Within GGA-PBEsol, BaZrAl₄Ge₄ [P2/m] (-0.5% (001) biaxial strain) is found to have a density of states within about 0.2 eV of the Fermi level of 0.424 states/eV per atom. Within GGA-PBEsol, L12 Cu₃Au is found to have a density of states within about 0.2 eV of the Fermi level of 0.255 states/eV per atom. PdNi₃Ge₂Si₂ [Pm] (+1% (001) biaxial strain) was studied in GGA-PBE, where its density of states within about 0.2 eV of the Fermi level equals 0.332 states/eV per atom, its energy relative to the unstrained cell equals 1.380 meV/atom and its mean in-plane stress, positive in tension equals 1.747 GPa. NbWS₃Se [P3m1] (+1.2% (0001) biaxial strain) was studied in PBE+D3(BJ) (remark: doubtful: the average over energy may be far from the value at the Fermi level itself, and can even change the other way), where its density of states within about 0.2 eV of the Fermi level equals 0.459 states/eV per atom. β-brass (CuZn) [Pm3̄m] was studied in GGA-PBEsol, where its density of states within about 0.2 eV of the Fermi level equals 0.243 states/eV per atom and its mean Fermi velocity equals 13.50 10⁵ m/s. BaAg2As2 [I4/mmm] (+4.5% uniaxial strain along [100]) was studied in SCAN, where its density of states within about 0.2 eV of the Fermi level equals 0.312 states/eV per atom. In the lab, Ag (fcc, Fm-3m) at ambient pressure shows a melting point of 960.5 °C, or 1233.7 K (in vacuum or in graphite crucible). Within GGA-PBEsol, Ag [Fm-3m] (at 12 GPa) is found to have a density of states within about 0.2 eV of the Fermi level of 0.248 states/eV per atom, a mean Fermi velocity of 14.60 10⁵ m/s and a melting point of 1810 K. Within DFT-LDA, BiTe [Fm-3m] is found to have a density of states within about 0.2 eV of the Fermi level of 0.775 states/eV per atom and a mean Fermi velocity of 12.34 10⁵ m/s. Zr₄CSb₄ [I4/mmm] was studied in GGA-PBEsol, where its density of states within about 0.2 eV of the Fermi level equals 0.808 states/eV per atom. ordered IrGe₀.₅Si₀.₅ [Pmn2₁] (-2% strain applied along the [100] axis) was studied in r2SCAN meta-GGA, where its density of states within about 0.2 eV of the Fermi level equals 0.398 states/eV per atom. Within PBE+D3(BJ), LiVNBr [P6̄m2] (2 GPa) is found to have a density of states within about 0.2 eV of the Fermi level of 0.430 states/eV per atom, a spin polarisation near the Fermi level of -6.01 % and a largest spin moment on one atom of 0.793 μB. AlW₇ [P2/m] was studied in GGA-PBE, where its density of states within about 0.2 eV of the Fermi level equals 0.491 states/eV per atom. Within MS2, ordered CdSe₀.₅Te₀.₅ [P4/mmm] (1.5 GPa) is found to have a density of states within about 0.2 eV of the Fermi level of 0.303 states/eV per atom and a mean Fermi velocity of 4.573 10⁵ m/s. Within GGA-PBE, Fe₅Co₂PtNi₂ [P4/mmm] is found to have a density of states within about 0.2 eV of the Fermi level of 1.090 states/eV per atom, a spin polarisation near the Fermi level of -72.39 % and a largest spin moment on one atom of 2.880 μB. Within GGA-PBE, NiPt [Pm3̄m] is found to have a density of states within about 0.2 eV of the Fermi level of 1.681 states/eV per atom and a mean Fermi velocity of 3.215 10⁵ m/s. Within GGA-PBEsol, Li₂GeCrS₆ [R3] (remark: doubtful) is found to have a density of states within about 0.2 eV of the Fermi level of 0.224 states/eV per atom. Within GGA-PBEsol, Bi₂SbTe₃ [P3̄m1] (-2.4% (0001) biaxial strain, out-of-plane dimension fixed) is found to have a density of states within about 0.2 eV of the Fermi level of 0.538 states/eV per atom, an energy relative to the unstrained cell of 17.25 meV/atom and a mean in-plane stress, positive in tension of -3.863 GPa. Within PBE+D3(BJ), Hf2S3Se [P3m1] (on the lattice of Mo2S3Se) is found to have a density of states within about 0.2 eV of the Fermi level of 0.419 states/eV per atom. Within r2SCAN meta-GGA, hcp copper is found to have a density of states within about 0.2 eV of the Fermi level of 0.310 states/eV per atom and a mean Fermi velocity of 10.19 10⁵ m/s. Within GGA-PBE, Ni₄Zn [R3̄m] (-2.4% strain applied along the [0001] axis) is found to have a density of states within about 0.2 eV of the Fermi level of 1.395 states/eV per atom, a spin polarisation near the Fermi level of -62.81 %, a largest spin moment on one atom of 0.618 μB, an energy relative to the unstrained cell of 5.569 meV/atom and a uniaxial stress, positive in tension of -6.715 GPa. Ti₂VCu₃ [P3m1] (4 GPa) was studied in AM05, where its density of states within about 0.2 eV of the Fermi level equals 0.898 states/eV per atom. Within PW91, Fe₂Co₃Au₃ [Pmmm] is found to have a density of states within about 0.2 eV of the Fermi level of 0.820 states/eV per atom, a spin polarisation near the Fermi level of -65.91 % and a largest spin moment on one atom of 3.027 μB. WMoN2 [Pnnm] (+1.6% biaxial strain in the (001) plane) was studied in GGA-PBE, where its density of states within about 0.2 eV of the Fermi level equals 0.474 states/eV per atom and its mean in-plane stress, positive in tension equals 11.24 GPa. Hf₂WRuN₄ [Pmmm] was studied in SCAN, where its density of states within about 0.2 eV of the Fermi level equals 0.438 states/eV per atom.